compound & symmetry & theory & remark & result \\
\hline
Ti4C2SbTe & P-6m2 & r2SCAN & - & reflectivity at 450 nm 40 %; reflectivity at 550 nm 44 %; reflectivity at 633 nm 53 %; reflectivity at 650 nm 53 % \\
V₅W₅Cr₂ & C2/m & r2SCAN & - & ε2 at 3 eV excluding the intraband (Drude) term 19; ε2 at 5 eV excluding the intraband (Drude) term 19 \\
FeNiB & Ima2 & r2SCAN & - & magnetic moment per atom 0.9 μ_B/atom \\
Au2In3Al & P-4m2 & r2SCAN & - & maximum ρλ over the transport axes 12.5 ×10⁻¹⁶ Ω m² \\
SbS & P-3m1 & r²SCAN+rVV10 & - & CIELAB lightness L* 77; CIE 1976 a* coordinate -3; CIELAB b* -4; CIE 1976 a,b chroma 4 \\
VPt₃Zn₂ & P4/mmm & r2SCAN & metallic, and in good metals electrons carry most of the heat & B/G ratio 2.35; longitudinal acoustic velocity 4.60 km/s; speed of sound (transverse waves) 2.40 km/s; Debye velocity 2.68 km/s; θD 329 K; minimum lattice thermal conductivity κ_min 0.89 W/m·K \\
Y₅SnTe₅ & C2/m & r²SCAN+rVV10 & - & free-carrier plasma frequency 2.53 eV; r.m.s. Fermi speed 6.01 ×10⁵ m/s; ρλ 46.9 ×10⁻¹⁶ Ω m²; minimum unscreened plasma frequency 2.23 eV; ωp,max 2.93 eV; figure of merit ρλ along the optimal transport axis 36.0 ×10⁻¹⁶ Ω m² \\
Sr₂PdGa₃Sn₄ & P-4m2 & r2SCAN & - & dNN(Ga–Sn) 2.67 Å; dNN(Pd–Sn) 2.75 Å; dNN(Sr–Pd) 3.48 Å \\
In₂(SO₄)₃·5H₂O & P-1 & r²SCAN+rVV10 & - & C45 1.1 GPa; C46 0.7 GPa; C56 0.3 GPa \\
CsCeS2F & P21/m & r²SCAN+rVV10 shifted to the HSE06 gap & - & principal refractive index at 589 nm (8° from a) 2.02; refractive index at 589 nm nearly normal to the ab plane 2.28; n (E ∥ b, λ = 589 nm) 2.59 \\
ZrCoNiAl & F-43m & r2SCAN & - & formation energy from the elements -0.6 eV per atom \\
Na₂Cr₂O₇ (sodium dichromate) & P-1 & HSE06 & - & computed Eg 4.0 eV \\